DFT results

At the WC level, wurtzite MgTe(10-10) surface [P63mc] (slab thickness = 4.0 Å) (remark: doubtful: it includes the strain energy of another functional's geometry) shows a surface energy of 0.3 J/m². At the PBE level, HfZrO4(100) surface [Pmmn] (slab thickness = 5.4 Å) shows a surface energy of 1.7 J/m². At the PBEsol level, the (001) surface of InI [Cmcm] (4.7 Å film) shows a surface energy of 0.2 J/m². At the PBEsol level, PtSn4(110) surface [Ccce] (slab thickness = 11.2 Å) shows a surface energy of 0.8 J/m². At the LDA level, ZrPtSi(001) surface [Pnma] (slab thickness = 15.1 Å) (remark: doubtful: it includes the strain energy of another functional's geometry) shows a surface energy of 2.9 J/m². According to PET-OMat-S (machine-learned potential), hcp Tc(0001) surface (slab thickness = 17.6 Å) has a surface energy of 2.2 J/m². At the PBE level, the (10-10) surface of wurtzite GaP [P63mc] (9.9 Å film) shows a surface energy of 0.6 J/m². Experiment gives GaP (zinc-blende, F-43m) a surface energy of 1.9 J/m² ((110) face). According to PBEsol, TiSiC2(11-20) surface [P3m1] (slab thickness = 6.5 Å) has a surface energy of 2.1 J/m². According to RPBE, the (0001) surface of alpha-quartz SiO2 [P3221] (9.1 Å film) (remark: doubtful: it includes the strain energy of another functional's geometry) has a surface energy of 2.1 J/m². When SiO2 (quartz, P3121) is measured, the mean surface energy is 0.78 J/m² (powder). According to EAM (force field), CuAl(110) surface [P4/mmm] (slab thickness = 8.2 Å) has a surface energy of 1.4 J/m². According to PBEsol, HgZn3S4(11-20) surface [P3m1] (slab thickness = 3.9 Å) has a surface energy of 0.3 J/m². At the PBEsol level, ScTaC2(11-20) surface [R-3m] (slab thickness = 4.8 Å) (remark: doubtful: it includes the strain energy of another functional's geometry) shows a surface energy of 3.7 J/m². According to PET-MAD-S 1.6 (machine-learned potential), the (110) surface of In2Si2O7 [C2/m] (10.5 Å film) has a surface energy of 1.0 J/m². According to PBE, TaNbN2(11-20) surface [P-6m2] (slab thickness = 8.8 Å) (remark: doubtful: it includes the strain energy of another functional's geometry) has a surface energy of 3.0 J/m². According to SevenNet-0 (machine-learned potential), FePd(10-10) surface [P63/mmc] (slab thickness = 9.3 Å) has a surface energy of 1.4 J/m². At the PBEsol level, Mn2Fe2Co(100) surface [C2/m] (slab thickness = 11.5 Å) shows a surface energy of 3.3 J/m². According to PBE, Na2SeO(110) surface [P4/mmm] (slab thickness = 4.1 Å) has a surface energy of 0.3 J/m². According to r2SCAN, the (001) surface of Fe2TeO6 [P42/mnm] (17.9 Å film) (remark: not the ground state; doubtful: it includes the strain energy of another functional's geometry) has a surface energy of 0.7 J/m². At the WC level, Cu2TlS2(101) surface [I4/mmm] (slab thickness = 3.6 Å) (remark: doubtful: it includes the strain energy of another functional's geometry) shows a surface energy of 0.4 J/m². At the r2SCAN level, WSiC2(11-20) surface [R3m] (slab thickness = 7.8 Å) (remark: doubtful: it includes the strain energy of another functional's geometry) shows a surface energy of 2.1 J/m². At the PBEsol level, the (001) surface of W3Mo2Si10 [C2/m] (14.8 Å film) shows a surface energy of 2.4 J/m². At the MEAM (force field) level, L11 CoPt(11-20) surface (slab thickness = 6.7 Å) shows a surface energy of 2.3 J/m². According to MACE-MPA-0+D3(BJ) (machine-learned potential), the (010) surface of fergusonite LaNbO4 [C2/c] (5.7 Å film) has a surface energy of 1.1 J/m². According to SevenNet-l3i5 (machine-learned potential), PtPd3Ni2Si3(010) surface [Amm2] (slab thickness = 5.3 Å) has a surface energy of 1.6 J/m². At the PBE level, the (110) surface of L10 NiCu [P4/mmm] (3.5 Å film) shows a surface energy of 1.9 J/m². According to PBEsol, YInN2(110) surface [P4/mmm] (slab thickness = 4.8 Å) has a surface energy of 0.9 J/m². According to PET-MAD-S 1.6 (machine-learned potential), Sc2InN3(010) surface [Immm] (slab thickness = 4.6 Å) has a surface energy of 1.2 J/m². At the r2SCAN level, the (010) surface of cotunnite (PbCl2) [Pnma] (6.7 Å film) shows a surface energy of 0.2 J/m². According to PET-MAD-S 1.6 (machine-learned potential), HfTa2NbO8(010) surface [Imm2] (slab thickness = 10.5 Å) has a surface energy of 1.2 J/m². At the r2SCAN level, W2Mo(001) surface [Fmmm] (slab thickness = 6.7 Å) (remark: doubtful: it includes the strain energy of another functional's geometry) shows a surface energy of 3.5 J/m². At the PBEsol level, the (010) surface of TaWO4 [Cmmm] (10.6 Å film) shows a surface energy of 1.6 J/m². According to PBE, the (110) surface of Co2CrSi [Fm-3m] (6.0 Å film) has a surface energy of 2.2 J/m².